Calculated properties

amorphous InGaZnO4, In atom (with a share of the trapped electrons; neighbours O at 2.20, 2.25, 2.26 and 2.35 Å; nearest metal Zn at 2.76 Å; 1.75 Å from the defect) at an O vacancy (charge 0; the missing O was bonded to 1 In, 1 Ga and 1 Zn; nearest metals In at 1.8 Å, Zn at 1.9 Å, Ga at 2.3 Å, In at 2.9 Å and In at 3.5 Å); HSE06 ΔSCF on r²SCAN geometries (remark: not checked against measurements; a learned potential made the glass); ΔEB(In 3d) with respect to the pristine-film In average -0.19 eV
a-InZnO (In:Zn = 1:1), In atom (neighbours O at 2.07, 2.08, 2.12, 2.18 and 2.30 Å; nearest metal Zn at 3.04 Å), defect-free, melt-quenched sample 4; LAK ΔSCF on r²SCAN geometries (remark: not checked against measurements; a learned potential made the glass); ΔEB(In 3d) with respect to the pristine-film In average 0.05 eV